{"compound": "AgBF₄", "space_group": "Pnma, No. 62", "method": "AFQMC on the volume (against r2SCAN+rVV10)", "correction by AFQMC to the volume [%]": 5.4}